DFT results

NaLiPu2Br8 (P2/m) was studied in r2SCAN+rVV10, where its calculated direct band gap equals 1.06 eV and its bandgap calculated with spin–orbit coupling (SOC) equals 0.88 eV. CsLiZnS2 (I-4m2) was studied in r2SCAN, where its 5p-projected electron count per Cs site in the occupied bands equals 6.0, its occupied Cs 5p band center relative to the valence band maximum equals -7.77 eV, its 3d-projected electron count per Zn site in the occupied bands equals 10, its occupied Zn 3d band center relative to the valence band maximum equals -5.84 eV, its 3p-projected electron count per S site in the occupied bands equals 5.3 and its occupied S 3p band center relative to the valence band maximum equals -1.47 eV. Ba3WN4 (Pnma) was studied in r2SCAN, where its EFG V_zz (W) equals 12.8 ×10²¹ V/m² and its asymmetry parameter η of the W EFG tensor equals 0.75. Mg3Ag7In2 (I4/mmm, tetragonal) was studied in r2SCAN, where its bulk modulus B equals 82 GPa. Within r2SCAN, Y6C2PTe3 (C2/m, monoclinic) is found to have an average volume per atom of 23.6 Å³/atom. LaMgCu2Ge2 (P-3m1, trigonal) was studied in r2SCAN, where its bulk modulus B equals 90 GPa. ScPtZnAl (F-43m, cubic) was studied in r2SCAN, where its bandgap calculated with spin–orbit coupling (SOC) equals 0.00 eV. Y3RuAg2 (P4/mmm) was studied in r2SCAN, where its yttrium 4d density of states at the Fermi energy per eV per yttrium atom equals 0.70, its ruthenium 4d density of states at the Fermi energy per eV per ruthenium atom equals 0.35 and its silver 4d density of states at the Fermi energy per eV per silver atom equals 0.066. VFe2Zn (P4/mmm) was studied in r2SCAN, where its reflectance (λ = 450 nm) equals 56 %, its reflectance (λ = 550 nm) equals 60 %, its reflectance (λ = 633 nm) equals 61 % and its reflectance (λ = 650 nm) equals 60 %. Within r2SCAN, Sm2Ni2In (Cmmm, orthorhombic) is found to have an imaginary dielectric function ε_2 (interband only) at 3 eV of 12 and an imaginary dielectric function ε_2 (interband only) at 5 eV of 6.2. HgIn8 (I4/mmm, tetragonal) was studied in r2SCAN, where its average QTAIM charge of Hg equals -0.44 e and its average QTAIM charge of In equals 0.05 e. Within r2SCAN, Li2UPu3S6 (C2/m, monoclinic) is found to have an average volume per atom of 22.1 Å³/atom.